Simulation summary

* monoclinic dysprosium(III) oxide: r²SCAN, with faces that a learned potential relaxed and DFT didn't formation energy of a 5 nm nanoparticle from MLIP-relaxed slabs (no DFT relaxation) -3.749 eV/atom
* Hg4CdTeS4 (I-4m2), face: (1 1 10): r²SCAN+rVV10, with faces that a learned potential relaxed and DFT didn't formation energy of a 5 nm nanoparticle from MLIP-relaxed slabs (no DFT relaxation) -0.211 eV/atom